Computed values

LAK on r2SCAN geometries gives a Ga atom (bonded to 4 O at 1.84 to 1.87 Å) in a-InGaZnO4 cooled at a rate of 270 × 10¹² K/s (defect-free, melt-quenched sample 7) (remark: such values missed their lab check; a learned potential made the glass) a C_Q(⁷¹Ga) of 20.0 MHz.
HISS gives interstitial H near the interface of monoclinic HfO2(001) on amorphous SiO2 (6.3 Å into the amorphous SiO2 from interface 1, bonded to 1 O at charge +1, bonded to 1 Si at charge -1) (remark: one site in one model; shallow levels aren't counted; its depth differs with its charge) a lowest-energy charge state with the Fermi level at the valence-band maximum of monoclinic HfO2 of 1 e and a lowest-energy charge state with EF at the CBM of monoclinic HfO2 of -1 e.
PBEsol predicts that Gd-doped wurtzite Al0.67Sc0.33N with Gd on 8.33% of cation sites (0 GPa, Al28Sc16Gd4N48 quasirandom supercell, single configuration, one polar domain) (remark: the same calculation in r2SCAN+rVV10 missed its lab check) has a d33 of 32.3 pm/V, a d31 of -12.1 pm/V, a d15 of -3.3 pm/V and an effective d33,f of a film clamped by its substrate, along c of 14.90 pm/V.
r2SCAN gives O interstitial in 1:2:1 (In:Ga:Zn) amorphous In-Ga-Zn oxide (at a site where it rests at charge 0 as a peroxide ion, with O bonded to Ga at 1.91 Å, Zn at 1.94 Å, and O bonded to Ga at 1.87 Å, Fermi level at the conduction band minimum, against ½O2) (remark: a learned potential made the glass; not checked against measurements, and a related check on crystals missed; a single hole may be bound too weakly; one site in one model) an E^f (q = -1) of -0.24 eV.
PBE0-D3(BJ)//ωB97X-D3(BJ) gives the gas-phase dissociation GeFI3 → GeI3 + F (remark: not checked against measurements) a BDE at 0 K of 4.59 eV.
r2SCAN+rVV10 predicts that the band of the antisymmetric Si-Cl stretch of Cl bonded to Si (mixed with the skeletal bend at Si bonded to C, two Cl and O; one mode per cell) at the reacting site after the step O-H* + Si(nPr)Cl3 → O-Si(nPr)Cl2* + HCl on amorphous SiO2 with 4.1 OH per nm² (1.5 nm² cell) (remark: not checked against measurements; one small patch, and a learned potential made the glass; the product may have lower forms) has an IIR per cell (E ⊥ surface) of 53 km/mol.
ωB97M-V//ωB97X-D3(BJ) gives the gas-phase dissociative ionization e⁻ + Se(OMe) → Se⁺ + OCH3 + 2 e⁻ (remark: not checked against measurements) a 0 K thermochemical threshold energy of 12.05 eV.
r2SCAN predicts that an O atom (bonded to 1 In, 1 Ga and 2 Zn; to 1 Ga and 2 Zn without the defect; 2.64 Å from the defect) at interstitial H (charge -1; as H on metal; nearest metals Zn at 1.8 Å, In at 1.8 Å, Zn at 3.0 Å, Ga at 3.0 Å and In at 3.0 Å) in amorphous phase of In-Ga-Zn-O with 2:1:2 cation stoichiometry (remark: such values missed their lab check; a learned potential made the glass; usually not the lowest form at this charge; includes a lasting rearrangement of the glass; the sign means little, as η is near 1) has a C_Q (e²qQ/h) of ¹⁷O of 3.90 MHz and a quadrupolar asymmetry parameter ηQ of 0.92.
r2SCAN+rVV10 predicts that one NH3 molecule in trigonally bonded (sp²) a-BN (lowest-energy interstitial site of one cell, centre 2.07 Å from the nearest pristine host atom, shortest contact with the host N···B 1.62 Å) (remark: not checked against measurements; the glass is a bond-switching model; for the intact gas, which may also react with the glass) has a solution energy E_sol (gas-phase reference, negative = bound) of -1.44 eV and a zero-point energy (ZPE) contribution to the energy of solution of 0.18 eV.
r2SCAN on r2SCAN+rVV10 geometries gives a t-ZrO2 (101) slab in vacuum (P42/nmc, 5 cation layers) (O exchanged for NH on both surfaces at 4 per 45 Å² each, indexed to lattice parameters 3.6, 3.6 and 5.2 Å) (remark: not checked against measurements; sensitive to the arrangement of H) an absolute electrostatic potential energy difference between the vacuum regions on either side of the slab of 0.01 eV.
HSE06 gives a Tc_Si center in zinc blende SiGe [F-43m, #216] (chemically ordered alloy, total spin moment of 1 μ_B in the 0 charge state and 0 μ_B in the -1 charge state) (remark: such values missed their lab check) a spectral width of the emission at T = 0 K (e⁻ capture, initial q = 0) of 0.09 eV and a photoluminescence linewidth at 0 K for recombination of a valence-band hole with the defect in charge state -1 of 0.09 eV.
optB88-vdW//rev-vdW-DF2 gives CH2CH* on the Si-terminated hexagonal MoSi2(10-11) surface (remark: the same calculation in rev-vdW-DF2 missed its lab check) an energy of formation from CH4(g) and H2(g) of 1.49 eV.
RPBE//rev-vdW-DF2 predicts that the reaction Si2Cl6* → 2 SiCl3* on Ni/Si-terminated NiSi(111) precovered with 2.6 Si per nm² (1.16 nm² surface supercell) (remark: only an estimate, as no saddle converged) has a transition-state energy relative to the gas-phase reactant of 1.95 eV.
ωB97M-V//ωB97X-D3(BJ) gives TeO → Te + O (gas phase) (remark: not checked against measurements) a BDE at 0 K of 3.57 eV.
LAK ΔSCF on r2SCAN geometries gives a Hf atom (bonded to 5 O at 1.94 to 2.14 Å; 2.0 Å from the defect's centre; 3.2 Å into the monoclinic HfO2(010) from the electrode's outer plane) at an O vacancy (2.0 Å into the monoclinic HfO2(010) from the electrode's outer plane) in a stack of stack of HfO2 (monoclinic, (010) orientation) between TiN(001) electrodes with its oxygen content raised by 3.7 atoms/nm² (remark: atoms' shifts narrowly missed their lab check; one small model of the interface; includes a wider rearrangement of the stack; atoms move off their sites; the defect has rebonded away from its first site; without the defect, a final state screened by an electron from the metal, up to 1 eV under the poorly screened one; a final state screened by an electron from the metal, up to 1 eV under the poorly screened one; the frozen core made Hf's shifts 21% too large in test molecules) a Hf 4f chemical shift relative to the same atom in the absence of the defect of -0.23 eV.
rev-vdW-DF2 predicts that solid Cr(C8H10)(CO)3 (C8H10 has SMILES Cc1cccc(C)c1) (molecular crystal, space group P21/m, 2 formula units per primitive cell) (remark: this method missed its lab check on differences between like compounds; this functional's sublimation energies depend on the pseudopotentials) has an energy of sublimation in the static-lattice approximation of 106.4 kJ mol⁻¹, an enthalpy change on sublimation at 298 K of 100.4 kJ mol⁻¹, an E(unrelaxed isolated molecule) − E(crystal per molecule) of 109.1 kJ mol⁻¹ and a ΔE_relax (isolated molecule, crystal geometry → optimized geometry) of -2.7 kJ mol⁻¹.
HSE06 predicts that interstitial H near the interface of SiO2 on Si(001) under 1.5% biaxial tension (on the a-SiO2 side, 5.5 Å from interface 1, bonds: 1 O at charge +1, 1 Si at charge -1) (remark: one site in one model; one charge is only metastable; this method missed its lab check) has a Fermi energy relative to the Si VBM at which charge states +1 and 0 are equally stable of 1.55 eV, a trap depth below the Si conduction band, +1/0 transition of -0.68 eV, an ε(+1/0) − E_VBM, a-SiO2 of 5.43 eV and a depth of the (+1/0) defect level below the conduction band edge of amorphous SiO2 of 2.04 eV.
r2SCAN + a Boltzmann size-effect model gives CrB-type calcium monosilicide [Cmcm, #63] ((101) single crystal, in-plane transport perpendicular to [10-1], fully diffuse surface scattering (p = 0)) (remark: not checked against measurements; its bulk resistivity comes from a calculation that missed its lab check) a resistivity at 295 K for a film thickness of 5 nm of 133 micro-ohm cm, a resistivity at 295 K for a film thickness of 10 nm of 99.5 micro-ohm cm and a resistivity at 295 K for a film thickness of 20 nm of 81.6 micro-ohm cm.
r2SCAN+rVV10 predicts that the etch step (*N)3Si(NH2) + HF(g) → (*N)2SiF(NH2) + *NH (HF breaking the Si-N back bond, with a neighbouring group of the surface as the proton's relay) on a-Si3N4 with 4.3 NH2/nm² and 4.3 NH/nm² (four-coordinate Si site, Si-N = 1.72/1.75/1.77/1.77 Å in the initial state, 1.77 Å bond dissociates, 1.16 nm² periodic cell) (remark: one patch of a glass that a learned potential made; one site of one small amorphous model; the surface is metastable, as it has a lower form) has a position of the slab's highest filled level prior to reaction, with the vacuum level set to zero of -4.52 eV and a lowest unoccupied level of the slab relative to the vacuum level before reaction of -0.78 eV.
LAK on r2SCAN geometries gives an In atom (bonded to 6 O; 2.92 Å from the defect) at interstitial H (charge -1; as H on metal; nearest metals In at 1.9 Å, In at 2.0 Å, In at 2.9 Å, In at 3.0 Å and In at 3.2 Å) in amorphous In2O3 (remark: such values missed their lab check, which had only other elements; a learned potential made the glass; usually not the lowest form at this charge; the sign means little, as η is near 1) a ¹¹⁵In C_Q of 158 MHz.
r2SCAN predicts that a Ga atom (bonded to 4 O; 3.83 Å from the defect) at an O vacancy holding one H (charge +1; as H on metal; the missing O was bonded to 3 Ga; nearest metals Ga at 2.0 Å, Ga at 2.2 Å, Ga at 2.7 Å, Ga at 3.0 Å and Ga at 3.3 Å) in amorphous InGaO_x (In/Ga = 1/5) (remark: such values missed their lab check; a learned potential made the glass; includes a lasting rearrangement of the glass) has a C_Q(⁷¹Ga) of -19.1 MHz and a quadrupolar asymmetry parameter ηQ of 0.20.
rev-vdW-DF2 predicts that Mo on W's site beside O on Se's site in free-standing monolayer 2H-WSe2 (remark: a lower bound, as the guest's own compounds aren't counted; not checked against measurements) has a formation energy of the neutral defect in the W-rich limit, with Mo and O chemical potentials taken from bcc Mo and gaseous O2 of -2.90 eV and a formation energy of the neutral defect in the Se-rich limit, with Mo and O chemical potentials taken from bcc Mo and gaseous O2 of -3.64 eV.
PBE0-D3(BJ)/SMD//B3LYP-D4 gives the breaking of the Si-N bond of the SiN_x model cluster Si(NHSiH3)(NH2)2-NH2 by the HF/H3O⁺ pair in water (3 additional explicit water molecules, 1 M preassociated etchant, associative pathway) (remark: this method missed its lab check; the change with temperature is unreliable; ωB97M-V's Si-N barriers are far below those from measured etch rates) a base-10 logarithm of the per-bond Eyring rate in s⁻¹ at 80 °C and a pre-associated etchant concentration of 1 mol L⁻¹ of 7.7.
rev-vdW-DF2 predicts that CH3OH adsorbed on Al-terminated Al3Ti(110) has a ΔZPE of adsorption of 0.04 eV, a net charge of the adsorbed species by Bader analysis of -0.13 e, an adsorption-induced work function change at a coverage of one adsorbate per 1.4 nm² of -0.54 eV and a wavenumber of the stiffest harmonic adsorbate mode of 3397 cm⁻¹.